Simulation summary

compound & space group & case & method & remark & γ$_{surf}$ [J m-2] \\
\hline
K3PdHg2 & Pnma & (100) surface & r²SCAN & - & 0.25 \\
lanthanum titanium oxide La$_3$TiO & Pm$\bar{3}$m & (110) surface & r2SCAN+rVV10 & - & 1.17 \\
Zr$_5$NiSn$_3$ intermetallic & P6$_3$/mcm & (10$\bar{1}$0) surface, spin-paired calculation & PBEsol & - & 1.51 \\
ordered In$_{0.5}$Ga$_{0.5}$Bi(001) surface & P4/nmm & - & r2SCAN+rVV10 & - & 0.30 \\
ZnSiAsP & I212121 & (012) surface & r²SCAN & - & 0.89 \\
palladium boride Pd$_6$B & C2/c & (101) surface & r²SCAN & - & 1.63 \\
zinc oxysulfate(101) surface & P2$_1$/m & - & r²SCAN & - & 0.52 \\
CaNi2F6 & P-31m & (10-11) surface & r²SCAN & - & 0.65 \\
ordered Hf$_{0.5}$Zr$_{0.5}$N(10$\bar{1}$4) surface & R$\bar{3}$m & - & r2SCAN+rVV10 & - & 1.92 \\
orthorhombic ZnGeN2 & Pna21 & (210) surface & r²SCAN & may be polar & 1.97 \\
(0001)-oriented TlZr2N MAX phase surface & - & - & r²SCAN & - & 1.71 \\
Ca$_2$Mg$_{12}$Pt$_7$ intermetallic & P$\bar{6}$ & (11$\bar{2}$1) surface & r²SCAN & - & 1.07 \\